Computed values

Q: What does MACE-MPA-0 (machine-learned potential) give for alpha-SnO (space group P4/nmm) (remark: doubtful: it includes the strain energy of another functional's geometry)?
A: The relative energy vs. the Cmc21 polymorph is -122.1 meV per atom.